First-principles data

We ran HISS on an interfacial N dangling bond backed by two Al and one Ga, with H added, in Si3N4 on the polar faces of Al0.25Ga0.75N (1.0 Å into the Al0.25Ga0.75N from interface 2, the N face, (000-1), of Al0.25Ga0.75N against Si3N4) (remark: one site in one model; a lower structure may be missing; not checked against measurements) and found that its binding energy (positive if bound) relative to a free H atom (charge 0 before and after) is 4.86 eV, its binding energy (positive if bound) relative to a free H atom (Fermi level at the VBM of Al0.25Ga0.75N) is 4.86 eV, its binding energy (positive if bound) relative to a free H atom (Fermi level at mid-gap of Al0.25Ga0.75N) is 4.46 eV and its binding energy (positive if bound) relative to a free H atom (Fermi level at the CBM of Al0.25Ga0.75N) is 2.16 eV.

When a nitrogen dangling bond with three Ga neighbours plus an added H atom, near the interface of a Si3N4 on GaN(1-100) stack (1.1 Å into the GaN from interface 2) is calculated with HISS (remark: one site in one model; a lower structure may be missing; not checked against measurements), the binding energy (positive if bound) relative to a free H atom (charge 0 before and after) is 4.74 eV, the binding energy (positive if bound) relative to a free H atom (Fermi level at the VBM of GaN) is 4.74 eV, the binding energy (positive if bound) relative to a free H atom (Fermi level at mid-gap of GaN) is 4.74 eV and the binding energy (positive if bound) relative to a free H atom (Fermi level at the CBM of GaN) is 2.72 eV.

When S on Si's site with added H near the interface of pseudomorphic Si0.75Ge0.25 on Si(001) (3.4 Å into the Si from interface 1) is calculated with r2SCAN meta-GGA (remark: one site in one model; not checked against measurements), the binding energy (positive if bound) relative to a free H atom (charge +1 before and after) is 2.51 eV, the binding energy (positive if bound) relative to a free H atom (charge 0 before and after) is 2.40 eV, the binding energy (positive if bound) relative to a free H atom (Fermi level at the VBM of Si0.75Ge0.25) is 2.51 eV, the binding energy (positive if bound) relative to a free H atom (Fermi level at mid-gap of Si0.75Ge0.25) is 2.51 eV and the binding energy (positive if bound) relative to a free H atom (Fermi level at the CBM of Si0.75Ge0.25) is 2.40 eV.

When C_O-H complex near the a-HfO2/a-InGaZnO4 interface (1.0 Å into the amorphous InGaZnO4 from interface 2) is calculated with HSE06 hybrid DFT (remark: one site in one model; the passivant doesn't stay bonded at the defect; includes a wider rearrangement of the stack; not checked against measurements), the binding energy (positive if bound) relative to a free H atom (charge +4 before and after) is 1.71 eV.

When an O vacancy with added H near the interface of Al2O3 on In-terminated InAs(001) (0.4 Å into the amorphous Al2O3 from interface 1, the upper cation-terminated (001) face of InAs against Al2O3) is calculated with HISS (remark: one site in one model; includes a wider rearrangement of the stack; a lower structure may be missing; not checked against measurements), the binding energy (positive if bound) relative to a free H atom (Fermi level at the CBM of InAs) is 2.48 eV.

We ran HISS on Si on Zn's site with added H near the interface of amorphous Al2O3 on ZnO(11-20) (2.4 Å into the ZnO from interface 1) (remark: one site in one model; not checked against measurements) and found that its binding energy (positive if bound) relative to a free H atom (Fermi level at the VBM of ZnO) is 4.52 eV, its binding energy (positive if bound) relative to a free H atom (Fermi level at mid-gap of ZnO) is 2.80 eV and its binding energy (positive if bound) relative to a free H atom (Fermi level at the CBM of ZnO) is 1.08 eV.

We ran HISS on substitutional N on the Si site with added H near the Si3N4/Si(001) interface (4.3 Å into the Si from interface 1) (remark: one site in one model; the passivant doesn't stay bonded at the defect; not checked against measurements) and found that its binding energy (positive if bound) relative to a free H atom (charge 0 before and after) is 3.11 eV, its binding energy (positive if bound) relative to a free H atom (Fermi level at mid-gap of Si) is 2.48 eV and its binding energy (positive if bound) relative to a free H atom (Fermi level at the CBM of Si) is 2.89 eV.

When a Si dangling bond (backed by two Si and one Ge, a centre of the Pb family) with added H near the interface of SiO2 layer on Si0.75Ge0.25(001) strained to match silicon in-plane (0.9 Å into the Si0.75Ge0.25 from interface 1) is calculated with HISS (remark: one site in one model; a lower structure may be missing; the same calculation in HSE06 missed its lab check), the binding energy (positive if bound) relative to a free H atom (charge 0 before and after) is 3.51 eV, the binding energy (positive if bound) relative to a free H atom (Fermi level at the VBM of Si0.75Ge0.25) is 3.51 eV, the binding energy (positive if bound) relative to a free H atom (Fermi level at mid-gap of Si0.75Ge0.25) is 3.51 eV and the binding energy (positive if bound) relative to a free H atom (Fermi level at the CBM of Si0.75Ge0.25) is 3.22 eV.

We ran r2SCAN meta-GGA on C_O-H complex near the a-Al2O3/a-In3GaZn2O8 interface (2.3 Å into the amorphous In3GaZn2O8 from interface 1) (remark: one site in one model; a nearby site is lower; a lower state of another sort isn't counted; includes a wider rearrangement of the stack; its depth differs with its charge; not checked against measurements) and found that its binding energy (positive if bound) relative to a free H atom (charge +4 before and after) is 1.56 eV.

When Si on Ga's site with added H near the interface of pseudomorphic Al0.25Ga0.75N on GaN(0001) (3.6 Å into the GaN from interface 1, the Ga face, (0001), of GaN against Al0.25Ga0.75N) is calculated with r2SCAN meta-GGA (remark: one site in one model; the passivant doesn't stay bonded at the defect; not checked against measurements), the binding energy (positive if bound) relative to a free H atom (charge +1 before and after) is -0.65 eV, the binding energy (positive if bound) relative to a free H atom (Fermi level at the VBM of GaN) is 2.12 eV and the binding energy (positive if bound) relative to a free H atom (Fermi level at mid-gap of GaN) is 0.94 eV.

When an O vacancy with added H near the interface of monoclinic HfO2(001) on amorphous SiO2 (0.6 Å into the amorphous SiO2 from interface 1) is calculated with r2SCAN meta-GGA (remark: one site in one model; not checked against measurements), the binding energy (positive if bound) relative to a free H atom (charge +1 before and after) is 3.72 eV, the binding energy (positive if bound) relative to a free H atom (charge 0 before and after) is 2.05 eV and the binding energy (positive if bound) relative to a free H atom (Fermi level at mid-gap of monoclinic HfO2) is 1.95 eV.

We ran HISS on substitutional B on the Si site with added H near the SiO2/Si(001) interface (7.8 Å into the Si from interface 1) (remark: one site in one model; not checked against measurements) and found that its binding energy (positive if bound) relative to a free H atom (charge -1 before and after) is 0.96 eV, its binding energy (positive if bound) relative to a free H atom (Fermi level at the VBM of Si) is 2.60 eV, its binding energy (positive if bound) relative to a free H atom (Fermi level at mid-gap of Si) is 1.90 eV and its binding energy (positive if bound) relative to a free H atom (Fermi level at the CBM of Si) is 1.20 eV.

When O vacancy with added H near the amorphous Al2O3/amorphous SiO2 interface (1.2 Å into the amorphous Al2O3 from interface 2) is calculated with HSE06 hybrid DFT (remark: one site in one model; a lower structure may be missing; the passivant doesn't stay bonded at the defect; includes a wider rearrangement of the stack; not checked against measurements), the binding energy (positive if bound) relative to a free H atom (charge +2 before and after) is 1.39 eV.

We ran HSE06 hybrid DFT on C_O-H complex near the a-HfO2/a-In3GaZn2O8 interface (0.5 Å into the amorphous In3GaZn2O8 from interface 1) (remark: one site in one model; the defect moves or rebonds away from this site; the passivant doesn't stay bonded at the defect; not checked against measurements) and found that its binding energy (positive if bound) relative to a free H atom (Fermi level at the VBM of amorphous In3GaZn2O8) is 4.56 eV, its binding energy (positive if bound) relative to a free H atom (Fermi level at mid-gap of amorphous In3GaZn2O8) is 3.43 eV and its binding energy (positive if bound) relative to a free H atom (Fermi level at the CBM of amorphous In3GaZn2O8) is 2.30 eV.

When V_O + H near the Al2O3/GaN(0001) interface (2.7 Å into the amorphous Al2O3 from interface 1, the Ga face, (0001), of GaN against Al2O3) is calculated with HISS (remark: one site in one model; includes a wider rearrangement of the stack; a lower structure may be missing; the passivant doesn't stay bonded at the defect; its depth differs with its charge; not checked against measurements), the binding energy (positive if bound) relative to a free H atom (Fermi level at the VBM of GaN) is 3.81 eV and the binding energy (positive if bound) relative to a free H atom (Fermi level at mid-gap of GaN) is 1.78 eV.